DFT results

Q: What does optB86b-vdW give for a neutral La vacancy (next to 3 Bi and 3 Te) in La8Bi3Te4Se in R-3m (32-atom cell, from the pure elements) (remark: doubtful: it includes the strain energy of another functional's geometry)?
A: The E$_{form}$ is 2.51 eV.

Task: estimate the vdW-DF-cx result for the point defect V$_{Li}^{0}$ in Li$_{2}$CaGe in Fm$\bar{3}$m, No. 225 (64 atoms per supercell, pure elements as reference) (remark: doubtful: it includes the strain energy of another functional's geometry).
Answer: E$_{form}$ -0.26 eV

Q: What does DFT-PBEsol give for a neutral Ni-on-Sc antisite in ScPtPdNi in Pmmm (32-atom cell, from the pure elements)?
A: The E$_{form}$ is 3.49 eV.

Task: estimate the DFT-HSE06 result for a neutral S vacancy (site 3 of 5) in Ti2Mo2S5Te3 in P3m1 (36-atom cell, from the pure elements) (remark: doubtful: it includes the strain energy of another functional's geometry).
Answer: E$_{form}$ 0.94 eV

Task: estimate the DFT-r2SCAN result for the point defect V$_{Au}^{0}$ in NiAu$_{3}$As$_{8}$ in R$\bar{3}$, No. 148 (24 atoms per supercell, pure elements as reference).
Answer: E$_{form}$ 1.54 eV

Task: estimate the DFT-r2SCAN result for the point defect Y$_{i}^{0}$ in YIrZn in P31m, No. 157 (27 atoms per supercell, pure elements as reference) (remark: doubtful: a label or description may not fit the structure that was computed).
Answer: E$_{form}$ 2.36 eV

Q: What does DFT (LDA) give for the point defect V$_{Si}^{0}$ (site 3 of 5) in Ge$_{11}$Si$_{5}$ in Cm, No. 8 (in the germanium-rich limit, using a cell of 48 atoms) (remark: doubtful: it includes the strain energy of another functional's geometry)?
A: The E$_{form}$ is 2.70 eV.

Task: estimate the SevenNet-l3i5 (machine-learned potential) result for the point defect V$_{Cu}^{0}$ (site 2 of 3) in Ag$_{4}$Cu$_{3}$ in I4mm, No. 107 (in the silver-rich limit, using a cell of 35 atoms).
Answer: E$_{form}$ 0.54 eV